First-principles data

At the r2SCAN level, ordered LiMgAs0.5P0.5 (P-4m2) (SL with (m, n) = (2, 2)) shows an E_form of -0.91 eV atom⁻¹.
At the PBEsol level, famatinite-type AsCu3Se4 shows a DOS within ~0.4 eV of E_F of 0.394 states/eV per atom.
At the r2SCAN+D3(BJ)-ATM level, NaAg4Cl5 (I4/mmm) shows an average ε_∞ of 4.048, a static refractive index n(0) averaged over directions of 2.012 and a birefringence Δn (n_e − n_o) of -0.027.
According to MS1, Ag2S2Sr (I4/mmm) has a theoretical band gap E_g of 1.06 eV.
At the PBEsol level, Hg2SeTe (I-42d) (on the lattice of Cd2SeTe) shows a lowest zone-centre optic mode frequency (negative when imaginary) of 15.26 cm-1.
According to PBEsol, SrTi2C2 (I4/mmm) (on the lattice of SrMn2C2) (remark: doubtful: it relaxed to a cell whose proportions differ from the given one's by over 8%) has a lowest zone-centre optic mode frequency (negative when imaginary) of 118.2 cm-1.
At the LDA level, LiOTl (R-3m) shows a bulk modulus B of 45 GPa.
According to r2SCAN, Ga2SSeTe2Zn (P1) ((100)-plane biaxial strain: -2%) has a theoretical lowest direct bandgap of 1.762 eV.
According to LDA, F6InY (Fm-3m) has an E_form of -3.48 eV atom⁻¹.
At the LDA level, ordered Mg0.5Cd0.5CN2 (R-3m) (SL with (m, n) = (1, 1)) shows an orientationally averaged effective hole mass (harmonic average) of 1.122 m₀.
According to PBEsol, InGaAl2N4 (R-3m) (-2% uniaxial strain along [0001]) (remark: without LO-TO splitting) has a top zone-centre optical mode of 729 cm-1.
At the TPSS level, LiPtScSn (F-43m) ((001)-plane biaxial strain: +2%) shows a V/N of 17.4 Å³/atom.
At the r2SCAN level, GeSi7C2 (R3m) (-1% biaxial strain in the (0001) plane) shows a V/N of 16.1 Å³/atom.
According to PBEsol, AsRh2 (Fm-3m) has a bulk modulus B of 219 GPa.
At the PBEsol+D3 level, KLiO4S (I-4) shows a theoretical band gap E_g of 5.51 eV.
According to revTPSS, PTa (I4_1md) (-2.4% [110] uniaxial strain) has a V/N of 15.3 Å³/atom.
According to HSE06, BeBi4CdPb2 (I-4) has an E_form of 0.17 eV atom⁻¹.
At the PBEsol level, AgGaMg2Se4 (I-42m) shows a bulk modulus B of 53 GPa.
At the PET-OMat-S (machine-learned potential) level, ordered SrMnSn0.25Ge0.75 (I4mm) (remark: not the ground state) shows a bulk modulus B of 22 GPa.
According to PBEsol, Ag2CuSi (P4/mmm) has an E_form of 0.18 eV atom⁻¹.
At the PBEsol level, MgS4Te2Zn5 (P3m1) shows an E_form of -0.66 eV atom⁻¹.
According to PBEsol, AgGa2PdTi2 (P-6m2) (at 12 GPa) has a lowest zone-centre optic mode frequency (negative when imaginary) of 81.65 cm-1.
At the PBEsol level, KRb3Cl4F4 (Amm2) (+3.6% shear strain between [001] and [100]) shows a theoretical lowest direct bandgap of 3.014 eV.
According to HSE03, Ge2LaMn2N (Cmmm) has a V/N of 16.9 Å³/atom.
At the PBEsol level, CuMg2Pt (P4/mmm) (remark: without LO-TO splitting) shows a top zone-centre optical mode of 302 cm-1.
According to PET-OMAD-S (machine-learned potential), ordered Mg0.25Hg0.5Zn0.25Te (R3m) has a modulus of rigidity (Hill average) of 12.13 GPa, a Young's modulus (Voigt–Reuss–Hill average) of 33.11 GPa, an elastic stiffness coefficient c11 of 60.92 GPa, an elastic stiffness coefficient c12 of 33.48 GPa, an elastic stiffness coefficient c13 of 27.41 GPa and an elastic stiffness coefficient c33 of 68.05 GPa.
According to r2SCAN, MgZnS2 (Pna21) (-0.5% biaxial strain in the (001) plane) has a strain energy E_s of 0.410 meV atom⁻¹ and a mean in-plane stress σ_∥ (positive = tensile) of -0.628 GPa.
According to HSE06, AgAu2In2Ni (P-4m2) has a lowest zone-centre optic mode frequency (negative when imaginary) of 56.57 cm-1.
At the OFR2 level, ordered ZrTiGe0.5Si0.5 (P4mm) shows a V/N of 17.6 Å³/atom.
At the PET-OMat-S (machine-learned potential) level, Ti2Pt2Cu2InAl (P-4m2) shows an elastic stiffness coefficient c44 of 73.38 GPa, a Poisson's ratio (Hill) of 0.379, a speed of sound (longitudinal, polycrystalline) of 4.456 km s⁻¹, a speed of sound (shear waves, polycrystal) of 1.970 km s⁻¹ and a Debye temperature (elastic) of 266.3 K.
At the HSE06 level, Al3GaIn2P4Sb2 (Cm) shows a V/N of 24.9 Å³/atom.
According to PET-MAD-S 1.6 (machine-learned potential), MgSnPAs (I212121) has a lowest zone-centre optic mode frequency (negative when imaginary) of 78.22 cm-1, an average κ_L at 300 K of 12.64 W m-1 K-1 and a Tr(κ_L)/3 at 300 K with zero isotopic mass variance of 13.08 W m-1 K-1.